Simulation summary

α-quartz silicon(IV) oxide (P3_221), magnesium–fluorine defect pair (Mg_Si–F_i), ground-state configuration in each charge state by hybrid DFT (HSE06) (remark: the supercell may bias an open shell's anisotropy; it may have changed its form; not checked against measurements) -> change in formation energy at +2% biaxial strain in the (001) plane (charge -2, Fermi level at the valence band top) -227 meV